formula & system & method & remark & result \\
\hline
reaction SiClI* → SiCl* + I* on Si-terminated ZrSi2(021) (axes c < a < b) & - & rev-vdW-DF2 & - & Si-I separation at the saddle point for the dissociating bond 3.01 Å; modulus of the imaginary harmonic frequency of the transition structure on a rigid slab 54 1/cm; net atomic Bader charges summed over the adsorbate in the transition state -0.55 e; zero-point energy correction to the forward activation energy -0.01 eV \\
CoSi(100) surface reaction SiIN(C(CH$_3$)(NCH(CH$_3$)$_2$))(CH(CH$_3$)$_2$) → SiN(C(CH$_3$)(NCH(CH$_3$)$_2$))(CH(CH$_3$)$_2$) + I (Co/Si termination, all species adsorbed) & - & rev-vdW-DF2 & - & Si-I separation at the saddle point for the dissociating bond 3.29 Å; modulus of the imaginary harmonic frequency of the transition structure on a rigid slab 12 1/cm; net atomic Bader charges summed over the adsorbate in the transition state -0.20 e; zero-point energy correction to the forward activation energy 0.01 eV \\
the reaction SiH2I2* → SiH2I* + I* on Si-terminated tetragonal MoSi2(112) & - & rev-vdW-DF2 & - & Si-I separation at the saddle point for the dissociating bond 2.63 Å; modulus of the imaginary harmonic frequency of the transition structure on a rigid slab 85 1/cm; net atomic Bader charges summed over the adsorbate in the transition state -0.05 e; zero-point energy correction to the forward activation energy -0.03 eV \\
*SiICH2CHCH2 → *SiCH2CHCH2 + *I on CoSi2(111) (Si-terminated) & - & rev-vdW-DF2 & - & Si-I separation at the saddle point for the dissociating bond 3.26 Å; modulus of the imaginary harmonic frequency of the transition structure on a rigid slab 18 1/cm; net atomic Bader charges summed over the adsorbate in the transition state -0.28 e; zero-point energy correction to the forward activation energy 0.00 eV \\
the reaction SiI3OCH3* → SiI2OCH3* + I* on Si-terminated TaSi2(10-12) & - & rev-vdW-DF2 & - & Si-I separation at the saddle point for the dissociating bond 2.77 Å; modulus of the imaginary harmonic frequency of the transition structure on a rigid slab 39 1/cm; net atomic Bader charges summed over the adsorbate in the transition state -0.25 e; zero-point energy correction to the forward activation energy -0.02 eV \\
dissociation of adsorbed SiF$_2$I into SiF$_2$* and I* on Si-terminated C54 TiSi$_2$(111) & - & rev-vdW-DF2 & - & Si-I separation at the saddle point for the dissociating bond 3.35 Å; modulus of the imaginary harmonic frequency of the transition structure on a rigid slab 22 1/cm; net atomic Bader charges summed over the adsorbate in the transition state -0.54 e; zero-point energy correction to the forward activation energy -0.01 eV \\
bond cleavage in SiH$_2$I$_2$* yielding SiH$_2$I* and I* on the Ni/Si-terminated (111) facet of NiSi decorated with Si adatoms at 2.6 nm⁻² & cell cross-section 1.16 nm^2 & rev-vdW-DF2 & - & Si-I separation at the saddle point for the dissociating bond 2.59 Å; modulus of the imaginary harmonic frequency of the transition structure on a rigid slab 89 1/cm; net atomic Bader charges summed over the adsorbate in the transition state -0.04 e; zero-point energy correction to the forward activation energy -0.01 eV \\
dissociation of adsorbed SiI$_3$N(CH$_3$)$_2$ into SiI$_2$N(CH$_3$)$_2$* and I* on Si-terminated NbSi$_2$(10-12) & - & rev-vdW-DF2 & further bonds break past the saddle & Si-I separation at the saddle point for the dissociating bond 2.88 Å; modulus of the imaginary harmonic frequency of the transition structure on a rigid slab 5 1/cm; net atomic Bader charges summed over the adsorbate in the transition state -0.56 e; zero-point energy correction to the forward activation energy -0.01 eV \\
I loss from SiI$_2$OC(CH$_3$)(CHC(CH$_3$)(O))* to form SiIOC(CH$_3$)(CHC(CH$_3$)(O))* + I* on PtSi(011) (Si-terminated, axis convention b < a < c) & - & rev-vdW-DF2 & - & Si-I separation at the saddle point for the dissociating bond 3.01 Å; modulus of the imaginary harmonic frequency of the transition structure on a rigid slab 41 1/cm; net atomic Bader charges summed over the adsorbate in the transition state -1.23 e; zero-point energy correction to the forward activation energy -0.02 eV \\
dissociation of SiH$_3$I* into SiH$_3$* and I* on the Si-terminated TiSi(210) surface (lattice parameters b < c < a) & - & rev-vdW-DF2 & it probably has a faster way to split & Si-I separation at the saddle point for the dissociating bond 3.13 Å; modulus of the imaginary harmonic frequency of the transition structure on a rigid slab 49 1/cm; net atomic Bader charges summed over the adsorbate in the transition state -0.74 e; zero-point energy correction to the forward activation energy -0.01 eV \\
dissociation of adsorbed SiCl$_2$I$_2$ into SiCl$_2$I* and I* on Si-terminated NiSi$_2$(111) & - & rev-vdW-DF2 & - & Si-I separation at the saddle point for the dissociating bond 2.52 Å; modulus of the imaginary harmonic frequency of the transition structure on a rigid slab 94 1/cm; net atomic Bader charges summed over the adsorbate in the transition state -0.17 e; zero-point energy correction to the forward activation energy -0.02 eV \\
decomposition SiClI* → SiCl* + I* over Ni-terminated δ-Ni$_2$Si(100), indexed with b < a < c & - & rev-vdW-DF2 & the saddle has no imaginary mode on a rigid slab & Si-I separation at the saddle point for the dissociating bond 4.60 Å; net atomic Bader charges summed over the adsorbate in the transition state 0.03 e; zero-point energy correction to the forward activation energy -0.01 eV \\
dissociation of adsorbed SiIOH into SiOH* and I* on Si-terminated Mo$_3$Si(110) & - & rev-vdW-DF2 & - & Si-I separation at the saddle point for the dissociating bond 3.10 Å; modulus of the imaginary harmonic frequency of the transition structure on a rigid slab 120 1/cm; net atomic Bader charges summed over the adsorbate in the transition state -0.32 e; zero-point energy correction to the forward activation energy -0.02 eV \\
the reaction SiHI3* → SiHI2* + I* on Si-terminated IrSi(011) (axes b < a < c) & - & rev-vdW-DF2 & it probably has a faster way to split; a reactant or product has no intact minimum & Si-I separation at the saddle point for the dissociating bond 3.66 Å; modulus of the imaginary harmonic frequency of the transition structure on a rigid slab 23 1/cm; net atomic Bader charges summed over the adsorbate in the transition state -0.36 e \\